Calculated properties

We ran DFT (r2SCAN) on trigonal Ti-Co-Os-Cu compound Ti$_3$CoOsCu in P3m1, no. 156 and found that its ρ is 8.93 g/cm^3, its energy above the convex hull of competing phases is 42 meV atom⁻¹, its crystal binding energy relative to isolated atoms is 5.54 eV per atom and its electronic density of states at the Fermi level N(E$_F$) is 0.71 per eV per atom.

When FeB-type MnB is calculated with DFT (r2SCAN), the highest magnetic moment on any atom is 2.15 μ_B, the magnetic polarization J is 1.46 T, the Fermi-level spin polarization magnitude is 28 % and the energy advantage of parallel spin alignment over the best alternative arrangement is 114 meV per magnetic atom. In the lab, MnB (Pnma) shows a saturation moment per atom of 0.96 μB (0 K).

When tetragonal gadolinium iron boride GdFe$_2$B$_2$ in I4/mmm, no. 139 is calculated with DFT (r2SCAN), the shear elastic modulus is 78.1 GPa and the Young's modulus (Y) is 197 GPa.

We ran PBEsol+U+V on 3R-CuRhO$_2$ (element: Cu) and found that its d character of the VBM (PBEsol+U+V) is 75 %.

When tetragonal Ce-Pt-In compound Ce$_2$PtIn$_8$ in P4/mmm, no. 123 is calculated with DFT (r2SCAN), the ρ is 8.49 g/cm^3, the crystal binding energy relative to isolated atoms is 3.57 eV per atom and the electronic density of states at the Fermi level N(E$_F$) is 0.51 per eV per atom.

When double perovskite NaBa$_2$ReO$_6$ is calculated with DFT (r2SCAN), the incompressibility is 94 GPa.

We ran DFT (r2SCAN) on VWF6 in R-3 and found that its ρ is 5.40 g/cm^3, its energy above the convex hull of competing phases is 117 meV atom⁻¹, its crystal binding energy relative to isolated atoms is 5.03 eV per atom and its electronic density of states at the Fermi level N(E$_F$) is 0.24 per eV per atom.

We ran r²SCAN+U+rVV10 on orthorhombic vanadium bromide VBr$_3$ in Ama2, no. 40 and found that its theoretical smallest valence-to-conduction band separation at the same k-point is 0.90 eV.